Calculated properties

ordered GeS₀.₅Se₀.₂₅Te₀.₂₅ (space group Pm, No. 6), isolated sheet, 1L nanosheet
functional: rev-vdW-DF2
calculated minimum direct band gap: 0.676 eV

Cd₂ZnTe₃ (space group Pm, No. 6)
functional: LDA
conduction-band effective mass: 0.05 m0

YCl (space group R3̄m, No. 166), isolated sheet, 1L nanosheet
functional: rev-vdW-DF2
cleavage energy: 0.23 J/m²

ordered Mg₀.₁₂₅Cd₀.₃₇₅Zn₀.₅O (space group P3m1, No. 156)
functional: HSE06@PBE
calculated max. energy gap near EF: 1.950 eV
calculated highest occupied to lowest unoccupied eigenvalue gap: 1.950 eV